r2SCAN predicts that CaNbAl₁₁ intermetallic [C2/m] has a ħω_p of 4.30 eV, a square root of the mean-square Fermi velocity of 6.31 ×10⁵ m/s, a product of resistivity and mean free path of 18.5 ×10⁻¹⁶ Ω m², a lowest plasma frequency ω_p of 3.46 eV, a largest intraband plasma frequency of 4.98 eV and a figure of merit ρλ along the optimal transport axis of 14.8 ×10⁻¹⁶ Ω m².
r2SCAN predicts that SrLa(BO₃)₂ [C2/c] has a ħω_p of 0.73 eV, a square root of the mean-square Fermi velocity of 1.32 ×10⁵ m/s, a product of resistivity and mean free path of 132 ×10⁻¹⁶ Ω m², a lowest plasma frequency ω_p of 0.11 eV, a largest intraband plasma frequency of 1.22 eV and a figure of merit ρλ along the optimal transport axis of 49.1 ×10⁻¹⁶ Ω m².